Computed values

With rev-vdW-DF2, we obtain for the step in which adsorbed RhCl3 and adsorbed Zn react to give adsorbed RhCl2 and adsorbed ZnCl on Rh(111) a Rh-Cl distance in the transition state (breaking bond) of 2.95 Å, a Cl-Zn distance in the transition state (forming bond) of 2.92 Å, a magnitude of the transition state's imaginary frequency (rigid slab) of 70 cm-1, a net Bader charge on the adsorbate in the transition state of -0.50 e and a zero-point correction to the forward barrier of -0.01 eV.